Relaxed structures from a DFT study of Zr(CH3)CpCl2 adsorbed on Al-terminated D023-ZrAl3(110)

They can include metastable forms and reference structures, such as a clean host or a free molecule. Learned potentials proposed many of the starting structures, and made any amorphous part.

A slab (Al66C6Cl2H8Zr19), relaxed in rev-vdW-DF2 with the first 48 atoms held:
101
Lattice="12.1265 0 0 -0.2084 12.1247 0 0 0 27.5" pbc="T T F"
Al 6.063 0 6
Al 0.993 1.01 6
Al 8.05 2.021 6
Al 2.979 3.031 6
Al 10.036 4.042 6
Al 4.966 5.052 6
Al -0.104 6.062 6
Al 6.952 7.073 6
Al 1.882 8.083 6
Al 8.938 9.094 6
Al 3.869 10.104 6
Al 10.925 11.114 6
Al 3.529 0.505 7.417
Zr 10.662 1.439 7.417
Zr 5.437 2.602 7.417
Al 0.444 3.537 7.417
Al 7.502 4.546 7.417
Zr 2.508 5.481 7.417
Zr 9.41 6.644 7.417
Al 4.416 7.579 7.417
Al 11.474 8.588 7.417
Zr 6.481 9.523 7.417
Zr 1.256 10.685 7.417
Al 8.389 11.62 7.417
Al 6.063 0 8.834
Al 0.993 1.01 8.834
Al 8.05 2.021 8.834
Al 2.979 3.031 8.834
Al 10.036 4.042 8.834
Al 4.966 5.052 8.834
Al -0.104 6.062 8.834
Al 6.952 7.073 8.834
Al 1.882 8.083 8.834
Al 8.938 9.094 8.834
Al 3.869 10.104 8.834
Al 10.925 11.114 8.834
Zr 3.451 0.581 10.25
Al 10.584 1.516 10.25
Al 5.515 2.525 10.25
Zr 0.522 3.46 10.25
Zr 7.423 4.623 10.25
Al 2.43 5.558 10.25
Al 9.488 6.567 10.25
Zr 4.495 7.502 10.25
Zr 11.396 8.665 10.25
Al 6.403 9.599 10.25
Al 1.334 10.608 10.25
Zr 8.467 11.543 10.25
Al 6.054 0.001 11.545
Al 8.056 2.021 11.581
Al 10.032 4.034 11.58
Al 12.02 6.059 11.564
Al 1.881 8.093 11.581
Al 1.014 1.02 11.713
Al 2.984 3.033 11.687
Al 4.984 5.079 11.724
Al 6.926 7.064 11.728
Al 8.924 9.089 11.681
Al 3.853 10.104 11.651
Al 10.918 11.102 11.697
Zr 5.468 2.609 13.029
Zr 2.495 5.497 13.042
Zr 9.414 6.618 13.041
Zr 10.678 1.437 13.053
Zr 6.44 9.555 13.054
Zr 1.245 10.663 13.077
Al 3.485 0.561 13.307
Al 7.436 4.62 13.426
Al 4.445 7.569 13.438
Al 11.358 8.657 13.382
Al 8.482 11.544 13.399
Al 0.541 3.433 13.456
Al 6.121 0.044 14.16
Al 8.082 2.03 14.23
Al 10.05 4.019 14.23
Al 12.009 6.031 14.192
Al 1.851 8.068 14.226
Al 3.034 3.038 14.467
Al 8.876 9.053 14.454
Al 3.846 10.192 14.465
Al 4.972 5.084 14.551
Al 6.918 7.074 14.556
Al 10.932 11.15 14.572
Al 1.038 0.949 14.65
Zr 1.449 10.222 16.338
H 4.143 11.943 16.251
H 2.134 6.934 16.374
C 3.863 10.908 16.507
H 4.767 10.357 16.814
Cl 10.922 10.787 16.819
Cl 1.536 0.68 16.953
H 11.738 7.732 17.001
C 1.859 7.773 17.012
C 0.537 8.132 17.413
H 3.296 11.029 17.455
H 3.851 8.472 17.727
C 2.768 8.529 17.794
C 0.646 9.073 18.469
C 2.02 9.329 18.695
H 11.946 9.537 18.998
H 2.425 10.018 19.434

A slab (Al66C6Cl2H8Zr19), relaxed in rev-vdW-DF2 with the first 48 atoms held:
101
Lattice="12.1265 0 0 -0.2084 12.1247 0 0 0 27.5" pbc="T T F"
Al 6.063 0 6
Al 0.993 1.01 6
Al 8.05 2.021 6
Al 2.979 3.031 6
Al 10.036 4.042 6
Al 4.966 5.052 6
Al -0.104 6.062 6
Al 6.952 7.073 6
Al 1.882 8.083 6
Al 8.938 9.094 6
Al 3.869 10.104 6
Al 10.925 11.114 6
Al 3.529 0.505 7.417
Zr 10.662 1.439 7.417
Zr 5.437 2.602 7.417
Al 0.444 3.537 7.417
Al 7.502 4.546 7.417
Zr 2.508 5.481 7.417
Zr 9.41 6.644 7.417
Al 4.416 7.579 7.417
Al 11.474 8.588 7.417
Zr 6.481 9.523 7.417
Zr 1.256 10.685 7.417
Al 8.389 11.62 7.417
Al 6.063 0 8.834
Al 0.993 1.01 8.834
Al 8.05 2.021 8.834
Al 2.979 3.031 8.834
Al 10.036 4.042 8.834
Al 4.966 5.052 8.834
Al -0.104 6.062 8.834
Al 6.952 7.073 8.834
Al 1.882 8.083 8.834
Al 8.938 9.094 8.834
Al 3.869 10.104 8.834
Al 10.925 11.114 8.834
Zr 3.451 0.581 10.25
Al 10.584 1.516 10.25
Al 5.515 2.525 10.25
Zr 0.522 3.46 10.25
Zr 7.423 4.623 10.25
Al 2.43 5.558 10.25
Al 9.488 6.567 10.25
Zr 4.495 7.502 10.25
Zr 11.396 8.665 10.25
Al 6.403 9.599 10.25
Al 1.334 10.608 10.25
Zr 8.467 11.543 10.25
Al 8.063 2.025 11.613
Al 10.036 4.034 11.587
Al -0.102 6.064 11.556
Al 1.884 8.089 11.581
Al 3.861 10.101 11.58
Al 5.863 12.123 11.56
Al 1.008 1.028 11.716
Al 2.993 3.036 11.683
Al 4.99 5.065 11.724
Al 6.935 7.049 11.723
Al 8.934 9.092 11.689
Al 10.904 11.108 11.706
Zr 5.472 2.576 13.04
Zr 2.504 5.507 13.041
Zr 9.424 6.623 13.044
Zr 6.448 9.519 13.03
Zr 1.241 10.684 13.037
Zr 10.686 1.454 13.099
Al 8.435 11.558 13.339
Al 3.438 0.579 13.395
Al 0.56 3.471 13.425
Al 7.474 4.561 13.424
Al 4.48 7.508 13.421
Al 11.381 8.687 13.443
Al 10.072 4.045 14.237
Al -0.095 6.097 14.178
Al 1.869 8.109 14.23
Al 3.838 10.104 14.227
Al 5.817 12.087 14.193
Al 8.045 1.959 14.361
Al 3.049 3.068 14.457
Al 5.001 5.052 14.548
Al 6.942 7.041 14.548
Al 8.885 9.078 14.467
Al 10.873 11.148 14.626
Al 1.006 0.979 14.663
Zr 10.849 1.821 16.348
H 0.527 4.458 16.503
Cl 8.23 1.49 16.632
H 9.983 5.006 16.601
H 1.359 11.857 16.58
C 1.217 0.771 16.719
H 2.074 1.4 16.998
Cl 10.424 11.384 16.956
C 11.914 3.976 17.143
C 10.502 4.217 17.145
H 0.565 0.689 17.601
C 0.063 3.046 18.169
C 9.931 3.415 18.167
H 1.048 2.685 18.445
H 8.879 3.382 18.428
C 10.964 2.668 18.78
H 10.844 1.954 19.592

A slab (Al66C6Cl2H8Zr19), relaxed in rev-vdW-DF2 with the first 48 atoms held:
101
Lattice="12.1265 0 0 -0.2084 12.1247 0 0 0 27.5" pbc="T T F"
Al 6.063 0 6
Al 0.993 1.01 6
Al 8.05 2.021 6
Al 2.979 3.031 6
Al 10.036 4.042 6
Al 4.966 5.052 6
Al -0.104 6.062 6
Al 6.952 7.073 6
Al 1.882 8.083 6
Al 8.938 9.094 6
Al 3.869 10.104 6
Al 10.925 11.114 6
Al 3.529 0.505 7.417
Zr 10.662 1.439 7.417
Zr 5.437 2.602 7.417
Al 0.444 3.537 7.417
Al 7.502 4.546 7.417
Zr 2.508 5.481 7.417
Zr 9.41 6.644 7.417
Al 4.416 7.579 7.417
Al 11.474 8.588 7.417
Zr 6.481 9.523 7.417
Zr 1.256 10.685 7.417
Al 8.389 11.62 7.417
Al 6.063 0 8.834
Al 0.993 1.01 8.834
Al 8.05 2.021 8.834
Al 2.979 3.031 8.834
Al 10.036 4.042 8.834
Al 4.966 5.052 8.834
Al -0.104 6.062 8.834
Al 6.952 7.073 8.834
Al 1.882 8.083 8.834
Al 8.938 9.094 8.834
Al 3.869 10.104 8.834
Al 10.925 11.114 8.834
Zr 3.451 0.581 10.25
Al 10.584 1.516 10.25
Al 5.515 2.525 10.25
Zr 0.522 3.46 10.25
Zr 7.423 4.623 10.25
Al 2.43 5.558 10.25
Al 9.488 6.567 10.25
Zr 4.495 7.502 10.25
Zr 11.396 8.665 10.25
Al 6.403 9.599 10.25
Al 1.334 10.608 10.25
Zr 8.467 11.543 10.25
Al 8.052 2.025 11.599
Al 10.034 4.032 11.611
Al -0.099 6.057 11.564
Al 1.881 8.088 11.582
Al 3.862 10.098 11.582
Al 5.858 12.114 11.56
Al 1.001 1.04 11.731
Al 2.99 3.041 11.663
Al 4.995 5.07 11.718
Al 6.944 7.046 11.722
Al 8.94 9.084 11.689
Al 10.915 11.115 11.697
Zr 5.459 2.574 13.026
Zr 2.517 5.509 13.025
Zr 9.445 6.606 13.046
Zr 6.458 9.514 13.038
Zr 10.621 1.444 13.105
Zr 1.258 10.689 13.053
Al 0.516 3.486 13.299
Al 7.51 4.544 13.403
Al 4.5 7.502 13.43
Al 11.415 8.651 13.399
Al 8.403 11.548 13.37
Al 3.415 0.595 13.455
Al -0.062 6.089 14.203
Al 1.896 8.099 14.233
Al 3.853 10.107 14.234
Al 5.802 12.097 14.194
Al 8.006 1.979 14.353
Al 3.035 3.097 14.409
Al 10.129 4.045 14.404
Al 8.92 9.052 14.447
Al 5.025 5.046 14.54
Al 6.969 7.022 14.544
Al 10.941 11.115 14.481
Al 0.937 1.043 14.676
Zr 10.567 1.362 16.355
H 1.244 2.956 16.382
H 10.876 10.103 16.536
C 0.945 1.923 16.622
Cl 7.974 2.038 16.652
Cl 10.574 3.924 16.788
H 1.811 1.379 17.033
H 8.378 11.076 16.993
C 10.622 11.014 17.085
C 9.304 11.44 17.435
H 0.293 2.057 17.514
H 0.497 11.632 17.852
C 11.543 11.743 17.884
C 9.634 0.275 18.469
C 11.012 0.475 18.736
H 8.813 0.798 18.95
H 11.424 1.161 19.473

A slab (Al66C6Cl2H8Zr19), relaxed in rev-vdW-DF2 with the first 48 atoms held:
101
Lattice="12.1265 0 0 -0.2084 12.1247 0 0 0 27.5" pbc="T T F"
Al 6.063 0 6
Al 0.993 1.01 6
Al 8.05 2.021 6
Al 2.979 3.031 6
Al 10.036 4.042 6
Al 4.966 5.052 6
Al -0.104 6.062 6
Al 6.952 7.073 6
Al 1.882 8.083 6
Al 8.938 9.094 6
Al 3.869 10.104 6
Al 10.925 11.114 6
Al 3.529 0.505 7.417
Zr 10.662 1.439 7.417
Zr 5.437 2.602 7.417
Al 0.444 3.537 7.417
Al 7.502 4.546 7.417
Zr 2.508 5.481 7.417
Zr 9.41 6.644 7.417
Al 4.416 7.579 7.417
Al 11.474 8.588 7.417
Zr 6.481 9.523 7.417
Zr 1.256 10.685 7.417
Al 8.389 11.62 7.417
Al 6.063 0 8.834
Al 0.993 1.01 8.834
Al 8.05 2.021 8.834
Al 2.979 3.031 8.834
Al 10.036 4.042 8.834
Al 4.966 5.052 8.834
Al -0.104 6.062 8.834
Al 6.952 7.073 8.834
Al 1.882 8.083 8.834
Al 8.938 9.094 8.834
Al 3.869 10.104 8.834
Al 10.925 11.114 8.834
Zr 3.451 0.581 10.25
Al 10.584 1.516 10.25
Al 5.515 2.525 10.25
Zr 0.522 3.46 10.25
Zr 7.423 4.623 10.25
Al 2.43 5.558 10.25
Al 9.488 6.567 10.25
Zr 4.495 7.502 10.25
Zr 11.396 8.665 10.25
Al 6.403 9.599 10.25
Al 1.334 10.608 10.25
Zr 8.467 11.543 10.25
Al 6.055 0.002 11.563
Al 8.056 2.024 11.579
Al 10.035 4.037 11.582
Al 12.02 6.063 11.552
Al 1.882 8.091 11.59
Al 3.855 10.099 11.614
Al 1.014 1.016 11.704
Al 2.984 3.032 11.69
Al 4.984 5.075 11.723
Al 6.928 7.06 11.724
Al 8.926 9.089 11.687
Al 10.908 11.097 11.716
Zr 10.676 1.443 13.032
Zr 5.471 2.605 13.029
Zr 2.495 5.501 13.047
Zr 9.415 6.619 13.042
Zr 6.445 9.549 13.04
Zr 1.225 10.671 13.1
Al 3.485 0.561 13.339
Al 0.539 3.434 13.445
Al 7.439 4.617 13.42
Al 4.442 7.565 13.42
Al 11.354 8.657 13.437
Al 8.474 11.549 13.388
Al 6.096 0.035 14.198
Al 8.078 2.02 14.227
Al 10.048 4.014 14.23
Al 12.016 6.021 14.169
Al 1.842 8.077 14.239
Al 3.865 10.16 14.366
Al 3.036 3.044 14.467
Al 4.977 5.084 14.547
Al 6.915 7.073 14.546
Al 8.868 9.059 14.463
Al 1.055 0.975 14.619
Al 10.891 11.159 14.665
H 11.632 7.453 16.387
Zr 1.015 10.312 16.355
H 10.671 0.426 16.573
Cl 3.656 10.524 16.645
C 10.684 11.479 16.711
H 2.185 7.316 16.886
Cl 1.525 0.728 16.952
H 9.749 10.95 16.953
C 0.07 8.056 17.097
C 1.476 8.009 17.337
H 11.306 11.458 17.617
C 11.635 9.005 17.973
H 10.581 9.252 18.038
C 1.762 8.931 18.381
H 2.742 9.126 18.803
C 0.556 9.567 18.757
H 0.447 10.329 19.526

A slab (Al66C6Cl2H8Zr19), relaxed in rev-vdW-DF2 with the first 48 atoms held:
101
Lattice="12.1265 0 0 -0.2084 12.1247 0 0 0 27.5" pbc="T T F"
Al 6.063 0 6
Al 0.993 1.01 6
Al 8.05 2.021 6
Al 2.979 3.031 6
Al 10.036 4.042 6
Al 4.966 5.052 6
Al -0.104 6.062 6
Al 6.952 7.073 6
Al 1.882 8.083 6
Al 8.938 9.094 6
Al 3.869 10.104 6
Al 10.925 11.114 6
Al 3.529 0.505 7.417
Zr 10.662 1.439 7.417
Zr 5.437 2.602 7.417
Al 0.444 3.537 7.417
Al 7.502 4.546 7.417
Zr 2.508 5.481 7.417
Zr 9.41 6.644 7.417
Al 4.416 7.579 7.417
Al 11.474 8.588 7.417
Zr 6.481 9.523 7.417
Zr 1.256 10.685 7.417
Al 8.389 11.62 7.417
Al 6.063 0 8.834
Al 0.993 1.01 8.834
Al 8.05 2.021 8.834
Al 2.979 3.031 8.834
Al 10.036 4.042 8.834
Al 4.966 5.052 8.834
Al -0.104 6.062 8.834
Al 6.952 7.073 8.834
Al 1.882 8.083 8.834
Al 8.938 9.094 8.834
Al 3.869 10.104 8.834
Al 10.925 11.114 8.834
Zr 3.451 0.581 10.25
Al 10.584 1.516 10.25
Al 5.515 2.525 10.25
Zr 0.522 3.46 10.25
Zr 7.423 4.623 10.25
Al 2.43 5.558 10.25
Al 9.488 6.567 10.25
Zr 4.495 7.502 10.25
Zr 11.396 8.665 10.25
Al 6.403 9.599 10.25
Al 1.334 10.608 10.25
Zr 8.467 11.543 10.25
Al 6.065 0.003 11.556
Al 8.055 2.023 11.581
Al 10.033 4.034 11.58
Al 12.02 6.07 11.56
Al 1.886 8.097 11.613
Al 3.86 10.103 11.587
Al 1.011 1.026 11.716
Al 2.984 3.044 11.684
Al 4.979 5.077 11.724
Al 6.928 7.055 11.723
Al 8.937 9.089 11.689
Al 10.919 11.093 11.706
Zr 10.66 1.425 13.036
Zr 5.463 2.598 13.041
Zr 2.481 5.516 13.04
Zr 9.406 6.611 13.03
Zr 6.46 9.536 13.044
Zr 1.27 10.711 13.099
Al 11.412 8.633 13.339
Al 3.46 0.62 13.425
Al 0.519 3.448 13.394
Al 7.43 4.608 13.421
Al 4.432 7.551 13.424
Al 8.489 11.529 13.443
Al 6.097 0.01 14.178
Al 8.076 2.009 14.23
Al 10.037 4.011 14.227
Al 11.985 6.024 14.193
Al 3.871 10.141 14.237
Al 1.821 8.078 14.361
Al 3.015 3.101 14.457
Al 4.966 5.088 14.548
Al 6.92 7.062 14.548
Al 8.924 9.04 14.466
Al 10.959 11.062 14.625
Al 0.96 1.025 14.662
Zr 1.633 10.883 16.348
H 4.449 0.607 16.497
H 11.818 1.555 16.577
Cl 1.355 8.258 16.632
H 4.83 10.07 16.607
C 0.739 1.231 16.718
H 1.345 2.105 16.996
Cl 11.203 10.616 16.955
C 4.034 10.58 17.149
C 3.77 11.988 17.14
H 0.673 0.579 17.601
C 3.042 0.129 18.163
C 3.239 10.001 18.173
H 2.665 1.109 18.433
H 3.222 8.95 18.438
C 2.474 11.025 18.779
H 1.762 10.895 19.591
